When the (210) surface of CdBeS2 (Pna21) is calculated with r2SCAN+rVV10, the E_surf is 0.63 J/m2. We ran PBEsol on Nb₄SiS₄ (110) (I4/mcm) and found that its E_surf is 0.01 J/m2. When the (111) surface of ScNb2Os4Al (P4/mmm) is calculated with r2SCAN, the E_surf is 3.10 J/m2. We ran r2SCAN on SnAgSbTe₃ (011̄2) (P3m1) (another cut) and found that its E_surf is 0.26 J/m2. We ran r2SCAN on the (100) surface of Sc8C5 (C2/m) and found that its E_surf is 1.33 J/m2. We ran r2SCAN on Ru₂CaO₆ (101̄1) (P3̄1m) and found that its E_surf is 0.93 J/m2. When the (01-15) surface of CsLa3Te4 (R-3m) is calculated with r2SCAN+rVV10, the E_surf is 0.55 J/m2. We ran r2SCAN on Ga₉Cu₂Ir₄ (001) (P4̄c2) and found that its E_surf is 1.52 J/m2. We ran r2SCAN on CuPaSi (0001) (P6₃/mmc) and found that its E_surf is 2.11 J/m2. We ran r2SCAN on Zn₂CuNi (001) (P4/mmm) (no spin) and found that its E_surf is 1.43 J/m2. When the (211) surface of CsSnI3 (P4/mbm) is calculated with r2SCAN+rVV10, the E_surf is 0.21 J/m2. We ran r2SCAN on the (100) surface of Ba2YNbO6 (Fm-3m) (another cut) and found that its E_surf is 1.29 J/m2. We ran r2SCAN+rVV10 on Ir₄Sr₅As₄Br₂F₄ (001) (I4mm) and found that its E_surf is 0.27 J/m2. When the (310) surface of BeInSiN3 (Cc) is calculated with r2SCAN (remark: may be polar), the E_surf is 2.15 J/m2. When Sn₂InCuPt₂Ti₃ (130) (Imm2) is calculated with r2SCAN, the E_surf is 1.85 J/m2. We ran PBEsol on C54 TiGe₂ (111) and found that its E_surf is 1.47 J/m2.